[PBEsol on r²SCAN geometries] RuSi (Pm-3m, cubic), interstitial sodium diffusion (remark: not checked against measurements): activation energy for migration in three dimensions = 2.84 eV, transition-state solution energy of Na, highest saddle, vs. elemental bulk Na = 10.67 eV